{"formula": "gaseous NbF4(OtBu)", "case": "name: (tert-butoxo)tetrafluoroniobium", "xc": "ωB97M-V//ωB97X-D3(BJ)", "C 2p component of the MO emptied upon vertical ionization [%]": 42, "O 2p component of the MO emptied upon vertical ionization [%]": 37, "H 1s component of the MO emptied upon vertical ionization [%]": 8, "F 2p component of the MO emptied upon vertical ionization [%]": 6, "hole-orbital RMS radius (vertical ionisation) [angstrom]": 1.8}
{"formula": "gaseous CoCp(C2Me2)", "case": "name: (2-butyne)(cyclopentadienyl)cobalt", "xc": "ωB97M-V//ωB97X-D3(BJ)", "remark": "a ground state's spin is unsure; spin-contaminated", "C 2p component of the MO emptied upon vertical ionization [%]": 70, "Co 3d component of the MO emptied upon vertical ionization [%]": 27, "hole-orbital RMS radius (vertical ionisation) [angstrom]": 2.0}